compound & symmetry & system & method & mean distance to the nearest neighbour [Å] & distance between the film's outermost nuclei [Å] & shortest distance between two atoms [Å] \\
\hline
Cu$_3$Ba$_2$Se$_2$O$_2$ & I4/mmm & (100)-oriented surface, d$_{slab}$ = 4.0 Å & DFT (PBEsol) & 2.271 & 6.666 & 2.012 \\